DFT results

Formula & Space group & Case & Method & Result \\
\hline
monoclinic AuAgP₂O₄ & Pm & - & r2SCAN+D3(BJ) & mean distance from P to its 3 nearest neighbours 1.621 Å \\
hexagonal ordered MnAs₀.₅Sb₀.₅ & P6̄m2 & (112̄0) surface, 5.6 Å thin film & v2-sregTM & calculated band gap 0.00 eV \\
cubic Ag₇Al intermetallic & Fm3̄m & Ge substitutional on Al (Ge_{Al}), on 1 of 4 sublattice sites & DFT (PBEsol) & density of states within about 0.4 eV of the Fermi level 0.253 states/eV per atom \\
Ag8In & I4/mmm & (001) surface, 4.1 Å film & DFT (PBEsol) & surface energy 1.07 J/m² \\